Simulation summary

1. orthorhombic GeSiO₄ (C222₁), (110) facet, 10.0 Å thick film: DFT-r2SCAN computed minimum vertical band gap 4.632 eV